DFT results

monoclinic HfMgSiO$_{5}$ (Cc) by PBEsol => static dielectric constant 11.7
monoclinic intermetallic Ta$_{4}$NbW (C2/m) by PET-OMAD-S (machine-learned potential) => volume 17.3 Å³/atom